Formula, Symmetry, Case, Method, Remark, Result
PtSSe, P-3m1, -, PET-OMat-S (machine-learned potential), doubtful: it includes the strain energy of another functional's geometry, formation enthalpy -0.3 eV/atom
PtCuAl4(110) slab, "Cmme, #67", 6.6 Å film, DFT-PBEsol, -, surface formation energy 1.3 J m⁻²